Simulation summary

formula, space group, method, remark, formation enthalpy [eV atom⁻¹]
InGeO₃, "P3̄1m, trigonal", MACE-MPA-0 (machine-learned potential), -, -1.61
titanium nitride (Ti₄N), "Cmmm, orthorhombic", RPA@r2SCAN, -, -0.77
WMoGeSi₃, "Amm2, orthorhombic", LDA, -, -0.40
AuInAg₂ intermetallic, "P4/mmm, tetragonal", PET-OMat-S (machine-learned potential), -, -0.03
Zr₃Mn₃Co₃SiGe₂, "Imm2, orthorhombic", GGA-PBEsol, -, -0.39
Nb4SiGe3Se4, I-42m, optPBE-vdW, -, -0.50
BaTeI, Immm, r²SCAN, -, -1.84
Mg4SeTe3, R3m, N12, doubtful: it includes the strain energy of another functional's geometry, -0.73